Formula & Space group & Theory & Energy of mixing from LiZnAs and LiZnP in the F-43m structure [meV/atom] \\
\hline
tetragonal Li$_{2}$Zn$_{2}$AsP & P-4m2, #115 & DFT-LDA & 4.089 \\